DFT results

Within r²SCAN molecular dynamics, one impact of a neutral 15 eV Ar atom on Cl-terminated Si(100)-(2×1) (one Cl per dimer atom) (incident along the normal, aimed at a point 0.1 Å from the middle of the widest gap between the top atoms, on a line that passes 1.90 Å from Si 1.2 Å below the top and 0.15 Å from Si 2.5 Å below the top, slab at 0 K) (remark: not checked against measurements; one trajectory, not a mean) is found to have a number of the slab's bonds left broken (between the atoms that remain, after relaxing) of 2 and a number of new bonds in the slab (between the atoms that remain, after relaxing) of 0.00. One impact of a neutral 25 eV H atom on clean monoclinic HfO₂(1̄11) surface (incident along the normal, aimed at a point 0.1 Å from the highest Hf atom, on a line that passes 1.69 Å from O at the top and 0.10 Å from Hf 0.9 Å below the top, slab at 0 K) was studied in PBEsol molecular dynamics (remark: not checked against measurements; one trajectory, not a mean), where its number of substrate bonds left broken equals 0.00. One impact of a neutral 6.8 eV Xe atom on clean (111) surface of platinum (θi = 30° from the normal, impact parameters b1 = 1.24 Å and b2 = 1.32 Å (both top-layer Pt), Ts = 0 K) was studied in r²SCAN molecular dynamics (remark: not checked against measurements; one trajectory, not a mean), where its number of substrate bonds left broken equals 0.00. One impact of a neutral 8 eV He atom on bare W(100) (incident along the normal, on a line that passes 1.65 Å from W at the top and 1.80 Å from W at the top, slab at 0 K) was studied in r²SCAN molecular dynamics (remark: not checked against measurements; one trajectory, not a mean), where its number of substrate bonds left broken equals 0.00.